DFT results

Crystal	Theory	Remark	Result
Os (0001)/MoC (10−10) (tungsten carbide type) interface	r2SCAN+rVV10	-	ideal work of separation (W_sep) 5.37 J/m²; min(W_sep, 2γ_metal) 5.37 J/m²; contact angle θ 62 degrees; interfacial spacing d 1.53 angstrom
Pt2Si (112) on ZnSiAs2 (101)	r2SCAN+rVV10	this method failed a lab check: work of separation	separation work 1.55 J/m²
Pnma BaH2(001) on Fm-3m Rb2PtCl6(111)	r2SCAN+rVV10	-	separation work 0.38 J/m²; shortest film–substrate distance 2.85 angstrom; interface dipole potential -0.72 eV
Pm-3m TiRe(110) on R3c BiFeO3(11-20)	r2SCAN+rVV10	this method failed a lab check: work of separation	separation work 3.77 J/m²
Pm-3m SmRh(110) on P-3m1 CaZn2P2(0001)	r2SCAN+rVV10	this method failed a lab check: work of separation	separation work 1.84 J/m²
As2O5 (101) on rhombohedral Al2O3 (0001)	r2SCAN+rVV10	-	separation work 1.62 J/m²; shortest film–substrate distance 1.75 angstrom; interface dipole potential 0.81 eV
LaCu2 (10-11) on ThGe (100)	r2SCAN+rVV10	-	separation work 1.89 J/m²; shortest film–substrate distance 2.45 angstrom; Φ(film) − Φ(substrate) -0.68 eV
LaPb3 (100) on InTaO4 (11-1)	r2SCAN+rVV10	this method failed a lab check: work of separation	separation work 1.78 J/m²
SrO (100) on Dy2O3 (110)	r2SCAN+rVV10	-	separation work 0.79 J/m²; shortest film–substrate distance 2.26 angstrom; interface dipole potential -0.40 eV
LaTe (100) on ScNiSb (110)	r2SCAN+rVV10	this method failed a lab check: work of separation	separation work 1.24 J/m²
CdBr2 (0001) [4H polytype] on cubic ZnS (110)	r2SCAN+rVV10	-	separation work 0.18 J/m²; shortest film–substrate distance 3.48 angstrom; interface dipole potential -0.09 eV
Sb (0001)/LaPO4 (010) (monazite type) interface	r2SCAN+rVV10	this method failed a lab check: a work of adhesion's change between two substrates	ideal work of separation (W_sep) 0.26 J/m²; min(W_sep, 2γ_metal) 0.26 J/m²; contact angle θ 99 degrees
P63/mmc Hf3Al3C5(0001) on R3m BaTiO3(11-20)	r2SCAN+rVV10	this method failed a lab check: work of separation	separation work 2.09 J/m²
WB2 (0001) on ZrSe3 (001)	r2SCAN+rVV10	this method failed a lab check: work of separation	separation work 2.96 J/m²
ThP (100) on PtAl (110)	r2SCAN+rVV10	-	separation work 2.61 J/m²; shortest film–substrate distance 2.31 angstrom; Φ(film) − Φ(substrate) -1.94 eV
PdCoO2 (01-15) on ZrSiSe (001)	r2SCAN+rVV10	-	separation work 1.47 J/m²; shortest film–substrate distance 2.33 angstrom; Φ(film) − Φ(substrate) -0.61 eV
Pm-3m Ti3InN(110) on I-42d CuGaSe2(101)	r2SCAN+rVV10	this method failed a lab check: work of separation	separation work 2.68 J/m²
CuAu (101)/RuO2 (110) (rutile type) interface	r2SCAN+rVV10	-	ideal work of separation (W_sep) 1.56 J/m²; min(W_sep, 2γ_metal) 1.56 J/m²; contact angle θ 84 degrees; interfacial spacing d 1.60 angstrom
AlB2 (10-11) on ZrOS (110)	r2SCAN+rVV10	this method failed a lab check: work of separation	separation work 1.33 J/m²
Si (100) on ZnIn2Se4 (100)	r2SCAN+rVV10	-	separation work 1.49 J/m²; shortest film–substrate distance 2.29 angstrom; interface dipole potential -0.83 eV
MgAl2O4 (110) on InGaSb2 (100) [zincblende (110)]	r2SCAN+rVV10	-	separation work 0.56 J/m²; shortest film–substrate distance 2.14 angstrom; interface dipole potential 0.11 eV
Sr2Ta2O7 (010) on NaTlO2 (10-14)	r2SCAN+rVV10	-	separation work 0.67 J/m²; shortest film–substrate distance 2.53 angstrom; interface dipole potential 0.48 eV
RuO2 (110) on Ba2OTe (001)	r2SCAN+rVV10	this method failed a lab check: work of separation	separation work 0.80 J/m²
F-43m AlSb(110) on Fd-3m CoCr2O4(110)	r2SCAN+rVV10	-	separation work 1.85 J/m²; shortest film–substrate distance 1.77 angstrom; interface dipole potential 0.07 eV